DFT (r2SCAN) predicts that a (110)-oriented tetragonal Co<sub>4</sub>Ni surface (space group I4/m) (outermost layer half a layer of Ni, subsurface Co) has a Ni magnetic moment (topmost sites, within atomic spheres) of 0.86 μB and a Co magnetic moment (topmost sites, within atomic spheres) of 2.07 μB.

r²SCAN+U predicts that a (100)-oriented cubic TiV<sub>2</sub>O<sub>4</sub> surface (space group Fd-3m) (outermost layer half a layer of V<sub>2</sub>O<sub>4</sub>, subsurface Ti) has a V magnetic moment (topmost sites, within atomic spheres) of 1.72 μB.

r²SCAN+rVV10 gives a (001)-oriented triclinic NaEu(C<sub>2</sub>O<sub>4</sub>)(SO<sub>3</sub>)·3H<sub>2</sub>O surface (space group P-1) (outermost layer C, subsurface OH) a Eu magnetic moment (topmost sites, within atomic spheres) of 6.34 μB.

DFT (r2SCAN) predicts that a (01-12)-oriented rhombohedral V<sub>3</sub>Cr<sub>3</sub>Ga<sub>2</sub> surface (space group R32) (outermost layer half a layer of Ga, subsurface VCr) has a V magnetic moment (topmost sites, within atomic spheres) of 2.15 μB and a Cr magnetic moment (topmost sites, within atomic spheres) of 3.32 μB.

DFT (r2SCAN) predicts that a (010)-oriented monoclinic Gd<sub>2</sub>W<sub>4</sub>O<sub>15</sub> surface (space group P2<sub>1</sub>/c) (outermost layer half a layer of O, subsurface O, O, W, O, half a layer of O and W) has a Gd magnetic moment (topmost sites, within atomic spheres) of 6.82 μB.

DFT (r2SCAN) predicts that a (041)-oriented orthorhombic Gd<sub>2</sub>RuB<sub>6</sub> surface (space group Pbam) (outermost layer B, subsurface 2 B) has a Gd magnetic moment (topmost sites, within atomic spheres) of 7.02 μB.

DFT (r2SCAN) gives a (110)-oriented tetragonal Nb<sub>5</sub>Mn<sub>4</sub>P<sub>4</sub> surface (space group I4/m) (outermost layer half a layer of Nb, subsurface Nb and P) a Mn magnetic moment (topmost sites, within atomic spheres) of 2.67 μB.

DFT (r2SCAN) predicts that a (110)-oriented cubic MnInCr<sub>4</sub>S<sub>8</sub> surface (space group F-43m) (outermost layer half a layer of S, subsurface Cr, half a layer of S and MnInCr<sub>2</sub>S<sub>4</sub>) has a Cr magnetic moment (topmost sites, within atomic spheres) of 2.49 μB and a Mn magnetic moment (topmost sites, within atomic spheres) of 4.15 μB.

DFT (r2SCAN) predicts that a (001)-oriented monoclinic YRuO<sub>4</sub> surface (space group P2<sub>1</sub>/c) (outermost layer O, subsurface Y) has a Ru magnetic moment (topmost sites, within atomic spheres) of 1.21 μB.

DFT (r2SCAN) gives a (10-11)-oriented rhombohedral Fe<sub>3</sub>Rh<sub>4</sub>Zn surface (space group R-3m) (outermost layer half a layer of Zn, subsurface Rh) a Rh magnetic moment (topmost sites, within atomic spheres) of 1.04 μB and a Fe magnetic moment (topmost sites, within atomic spheres) of 3.45 μB.

r²SCAN+rVV10 predicts that the (11-1) surface of V2Se9 (space group C2/c) (ending in Se over Se and Se) has a V magnetic moment (topmost sites, within atomic spheres) of 1.04 μB.

DFT (r2SCAN) gives a (010)-oriented triclinic Gd<sub>2</sub>Cu(SO<sub>4</sub>)<sub>2</sub>(TeO<sub>3</sub>)<sub>2</sub> surface (space group P-1) (outermost layer O, subsurface O and GdSO<sub>2</sub>Te) a Gd magnetic moment (topmost sites, within atomic spheres) of 6.86 μB and a Cu magnetic moment (topmost sites, within atomic spheres) of 0.69 μB.

r²SCAN+U+rVV10 gives a (21-30)-oriented hexagonal rubidium nickel tribromide surface (space group P6<sub>3</sub>/mmc) (outermost layer half a layer of Br, subsurface Br (out of RbBr), Rb (out of RbBr), half a layer of Br, 2 Ni, 2 Br, RbBr, RbBr, 2 Br and 2 Ni) a Ni magnetic moment (topmost sites, within atomic spheres) of 1.63 μB.

r²SCAN+rVV10 predicts that a (010)-oriented orthorhombic UO<sub>2</sub>Br surface (space group Cmcm) (outermost layer Br, subsurface UO) has a U magnetic moment (topmost sites, within atomic spheres) of 0.87 μB.

r²SCAN+rVV10 gives a (100)-oriented monoclinic FeTaTe<sub>3</sub> surface (space group P2<sub>1</sub>/m) (outermost layer Te, subsurface Te and Te) a Ta magnetic moment (topmost sites, within atomic spheres) of 0.34 μB and a Fe magnetic moment (topmost sites, within atomic spheres) of 2.78 μB.

r²SCAN+rVV10 gives a (0001)-oriented trigonal Mn<sub>3</sub>Cr<sub>2</sub>Te<sub>8</sub> surface (space group P-3m1) (outermost layer half a layer of Cr, subsurface 3 Te) a Cr magnetic moment (topmost sites, within atomic spheres) of 3.75 μB and a Mn magnetic moment (topmost sites, within atomic spheres) of 3.89 μB.

DFT (r2SCAN) gives a (111)-oriented orthorhombic VMnNiPt surface (space group Pmmm) (outermost layer VMnNiPt, subsurface VMnNiPt) a Mn magnetic moment (topmost sites, within atomic spheres) of 3.82 μB, a Ni magnetic moment (topmost sites, within atomic spheres) of 0.53 μB and a V magnetic moment (topmost sites, within atomic spheres) of 2.11 μB.

DFT (r2SCAN) predicts that a (100)-oriented tetragonal YbMo<sub>2</sub>Al<sub>4</sub> surface (space group I4/mmm) (outermost layer 2 Al, subsurface YbMo<sub>2</sub>) has an Yb magnetic moment (topmost sites, within atomic spheres) of 0.20 μB.

r²SCAN+rVV10 predicts that a (100)-oriented triclinic AuSb<sub>2</sub>F<sub>12</sub> surface (space group P-1) (outermost layer F, subsurface 2 F) has an Au magnetic moment (topmost sites, within atomic spheres) of 0.61 μB.

r²SCAN+U gives the (010) surface of stibivanite-2O (VSb<sub>2</sub>O<sub>5</sub>) (outermost layer O, subsurface Sb) a V magnetic moment (topmost sites, within atomic spheres) of 0.69 μB.

DFT (r2SCAN) gives a (0001)-oriented trigonal NiPtIrO<sub>6</sub> surface (space group P-31c) (outermost layer half a layer of Ni, subsurface 3 O) a Ni magnetic moment (topmost sites, within atomic spheres) of 1.41 μB and an Ir magnetic moment (topmost sites, within atomic spheres) of 0.84 μB.

r²SCAN+rVV10 gives the (10-11) surface of RbCeSe2 (space group R-3m) (ending in half a plane of Rb over Se) a Ce magnetic moment (topmost sites, within atomic spheres) of 1.01 μB.

DFT (r2SCAN) predicts that a (10-10)-oriented TiZn<sub>2</sub> Laves phase surface (outermost layer Ti<sub>2</sub>Zn, subsurface 2 Zn) has a Ti magnetic moment (topmost sites, within atomic spheres) of 1.10 μB.

DFT (r2SCAN) gives the (100) surface of MoCr2MnAl2 (space group P4mm) (ending in half a plane of CrMnAl over MoCrAl) a Cr magnetic moment (topmost sites, within atomic spheres) of 3.47 μB and a Mn magnetic moment (topmost sites, within atomic spheres) of 3.85 μB.

DFT (r2SCAN) predicts that a (11-20)-oriented rhombohedral YbMo<sub>6</sub>S<sub>8</sub> surface (space group R-3) (outermost layer half a layer of S, subsurface half a layer of S and Mo) has an Yb magnetic moment (topmost sites, within atomic spheres) of 0.33 μB.

DFT (r2SCAN) predicts that a (10-12)-oriented NiAs-type chromium(II) telluride surface (space group P6<sub>3</sub>/mmc) (outermost layer Te, subsurface 2 Cr) has a Cr magnetic moment (topmost sites, within atomic spheres) of 3.88 μB.

DFT (r2SCAN) gives a (10-10)-oriented hexagonal La<sub>3</sub>NiInS<sub>7</sub> surface (space group P6<sub>3</sub>) (outermost layer S, subsurface S and La) a Ni magnetic moment (topmost sites, within atomic spheres) of 1.39 μB.

r²SCAN+U gives a (101)-oriented tetragonal Nd<sub>4</sub>Ni<sub>3</sub>O<sub>8</sub> surface (space group I4/mmm) (outermost layer half a layer of O, subsurface Nd, O, Nd, O and NiO) (remark: 4f moments left out) a Ni magnetic moment (topmost sites, within atomic spheres) of 1.31 μB.

r²SCAN+U gives a (110)-oriented trirutile iron(III) tellurate surface (outermost layer 3 O, subsurface Fe<sub>4</sub>Te<sub>2</sub>O<sub>6</sub>) a Fe magnetic moment (topmost sites, within atomic spheres) of 3.80 μB.

DFT (r2SCAN) predicts that a (10-10)-oriented hexagonal NiTa<sub>3</sub>S<sub>6</sub> surface (space group P6<sub>3</sub>22) (outermost layer NiTa<sub>2</sub>S<sub>4</sub>, subsurface Ta<sub>2</sub>S<sub>4</sub>) has a Ni magnetic moment (topmost sites, within atomic spheres) of 0.62 μB.

DFT (r2SCAN) predicts that a (100)-oriented orthorhombic Sr<sub>2</sub>RuO<sub>5</sub> surface (space group Pnma) (outermost layer 2 O, subsurface Sr (out of SrRu), O, Ru (out of SrRu) and SrO) has a Ru magnetic moment (topmost sites, within atomic spheres) of 0.62 μB.

DFT (r2SCAN) predicts that a (001)-oriented triclinic Y<sub>2</sub>Cu(SO<sub>4</sub>)<sub>2</sub>(TeO<sub>3</sub>)<sub>2</sub> surface (space group P-1) (outermost layer Y, subsurface O) has a Cu magnetic moment (topmost sites, within atomic spheres) of 0.68 μB.